Simulation summary

We ran r²SCAN on CrMgPd2Ti2 (P4/mmm) and found that its mass per unit volume is 6.98 g/cm3, its ΔE vs. competing phases is 24 meV/atom, its cohesive energy of the solid is 4.25 eV atom⁻¹ and its DOS at the Fermi level is 0.49 per eV per atom. We ran PBE on In3Os (P4_2/mnm) and found that its mass per unit volume is 9.51 g/cm3, its ΔE vs. competing phases is 38 meV/atom and its cohesive energy of the solid is 3.80 eV atom⁻¹.